Simulation summary

[RPBE//rev-vdW-DF2] dissociation of adsorbed CH₃O into adsorbed HCHO and H on Ni/Si-terminated NiSi(010) (b < a < c setting) (remark: not checked against measurements): energy of reaction with all species adsorbed separately = -0.12 eV
[rev-vdW-DF2//r2SCAN+rVV10] bare (0001) face of ruthenium, reaction RuO4 → RuO3* + O* at a full inhibitor layer of acetylacetone (enol) (bound by Hacac → C5H7O2* + ½ H2; 2.5 per nm²), less one molecule per cell,, lateral cell area: 1.57 nm² (remark: not checked against measurements; other bonds change too): E(adsorbed products) − E(separated reactants) = -5.39 eV